First-principles data

wurtzite GaN, complex of Be on the Ga site and F on the N site, net spin 1 μB at charge 0 and 0 μB at charge -1
functional: HISS
remark: one charge is never the lowest (negative U); such values missed their lab check
vertical defect-to-conduction-band transition energy, initial charge -1: 2.18 eV
Eem for hole capture at q = -1 (vertical, if radiative): 1.87 eV

Ta [P4₂/mnm], Zn hopping between interstitial positions
functional: RPBE on r2SCAN geometries
remark: not checked against measurements; activation energies built on it missed their lab check
activation energy for migration in the [001] direction: 0.82 eV
migration energy for three-dimensional diffusion: 0.95 eV

bare Cu(100), Cl atom (bonded to Hf, and to Cu of the surface; one of 4 alike) of intact adsorbed HfCl4, coverage 0.99 per nm²
functional: r2SCAN ΔSCF on r2SCAN+rVV10 geometries
remark: not checked against measurements
ΔBE(Cl 2p3/2) vs. Cl bonded to Hf in HfCl₄(g) (adsorbate-free surface work function Φ added): -2.80 eV
Cl 2p3/2 BE shift, initial-state part (adsorbate-free surface WF added, reference: Cl bonded to Hf in gas-phase HfCl₄): -0.34 eV
electronic relaxation part of the work-function-corrected chlorine 2p3/2 XPS shift vs. Cl attached to Hf in HfCl₄ vapour (Φ of the adsorbate-free surface added): -2.46 eV

clean monoclinic HfO₂ (-111) surface, reaction SiH3(NSi2H6) → SiH3* + NSi2H6* (dissociative adsorption), 1.31 nm² cell
functional: r2SCAN+rVV10
remark: charges from the smooth valence density
total Bader charge of the incoming gas-phase atoms at the transition state: 0.12 e
combined Bader charge of the gas-phase-derived atoms in the adsorbed product state: 0.18 e

amorphous In-Ga-Zn-O (In:Ga:Zn = 1:4:1), H atom (neighbours Zn at 1.71 Å (which has 3 O), Zn at 1.79 Å (4 O), In at 2.32 Å (5 O); nearest O at 2.61 and 2.64 Å) at an O vacancy holding one H (charge +1; as H on metal; the missing O was bonded to 1 In, 1 Ga and 2 Zn; nearest metals Zn at 1.9 Å, Zn at 1.9 Å, In at 2.2 Å, Ga at 2.5 Å and Ga at 3.6 Å)
functional: LAK on r2SCAN geometries
remark: such values missed their lab check, which had only other elements; a learned potential made the glass
²H quadrupole coupling constant C_Q: -0.039 MHz
EFG asymmetry parameter η: 0.39

the gas-phase abstraction Ga(C2H5)3 + CF3 → Ga(CH3CH)(C2H5)2 + CHF3
functional: PBE0-D3(BJ)//ωB97X-D3(BJ)
remark: the same calculation in ωB97M-V missed its lab check on activation energies
enthalpic barrier at 298 K from infinitely separated reactants along the doublet reaction path: 8.8 kJ/mol

gaseous GaF3(NCMe), name: (acetonitrile)trifluorogallium
functional: binary-encounter-Bethe (BEB) theory on G0W0 levels//ωB97X-D3(BJ)
remark: not checked against measurements
total cross section for ionization by electron impact at 15 eV: 0.294 Å²
total cross section for ionization by electron impact at 20 eV: 2.29 Å²
total cross section for ionization by electron impact at 30 eV: 6.04 Å²
total cross section for ionization by electron impact at 50 eV: 10.1 Å²
total cross section for ionization by electron impact at 70 eV: 11.6 Å²
total cross section for ionization by electron impact at 100 eV: 12.2 Å²

a shorted capacitor of wurtzite Zn0.67Mg0.33O (0001) between C-ended TiC(111) electrodes, 8 cation planes thick, ordered alloy with zigzag chains of the rarer cation, rock-salt TiC strained to fit the film, single domain, at the interface that the polarization points toward
functional: r2SCAN+rVV10
remark: not checked against measurements; the electrode is strained by up to 6.1%; an electrode reconstructed; an interface reacted; the film reconstructed here
areal density of Mg(film)–C(electrode) contacts: 7.3 per nm²
d_min(Mg_film–C_electrode): 2.23 Å
mean contact distance between the film's magnesium and the electrode's carbon atoms: 2.32 Å
areal density of Mg(film)–Ti(electrode) contacts: 11.0 per nm²
d_min(Mg_film–Ti_electrode): 3.01 Å
mean contact distance between the film's magnesium and the electrode's titanium atoms: 3.08 Å